DFT results

TlAg16Ga7B8O32 (P1)
functional: r2SCANh
total magnetic moment per atom: 0.00 Bohr magnetons per atom

Cu3ScTe3 (Imm2, orthorhombic)
functional: r2SCAN+rVV10
E_f: -0.46 eV per atom

(211) Mo5Ge3 surface (I4/mcm, tetragonal)
functional: r2SCAN
workfunction: 4.55 eV

SrEr2Te4 (Pnma, orthorhombic)
functional: r2SCAN+rVV10
ρ_calc: 6.64 g cm⁻³
energy above the convex hull of competing phases: -5 meV per atom

In9Sn7OTe15 (R3m, rhombohedral)
functional: r2SCAN+rVV10
mean atomic volume: 30.1 Å³/atom

Ba12Zr9W2O36 (Cmmm, orthorhombic), ion: Cu, by: interstitial, directions: 1
functional: r2SCAN (on a learned potential's structures, which DFT didn't relax again where its forces were small, with any size correction from that potential's own relaxations)
diffusion barrier of interstitial copper along the most favourable path: 4.30 eV

Tl(IO3)(SeO4) (P-1)
functional: r2SCAN+rVV10
total magnetic moment per atom: 0.00 Bohr magnetons per atom

(100) Li3Zn4NbS8 surface (P-4, tetragonal)
functional: r2SCAN
surface energy per unit area: 0.57 J/m²

Ag2Ni2AsO6 (C2/m, monoclinic)
functional: r2SCAN
mean atomic volume: 12.2 Å³/atom

BaCu2GeSe2S2 (Ama2)
functional: r2SCAN
shear modulus: 27 GPa
elastic modulus: 69 GPa

Pd2CuAg (R-3m, rhombohedral)
functional: r2SCAN+rVV10
calculated electronic band gap: 0.00 eV

Ba3Si2Se2 (P2_1/m, monoclinic)
functional: HSE06
calculated electronic band gap: 1.65 eV